First-principles data

| compound | functional | remark | bond dissociation energy at 0 K [eV] |
|---|---|---|---|
| unimolecular decomposition of RhOF(g) to RhO(g) and F(g) | ωB97M-V//ωB97X-D3(BJ) | not checked against measurements | 4.12 |
| unimolecular decomposition of MoCl2(CO)(g) to MoCl(CO)(g) and Cl(g) | CCSD(T)//ωB97X-D3(BJ) | not checked against measurements; a ground state's spin is unsure | 3.48 |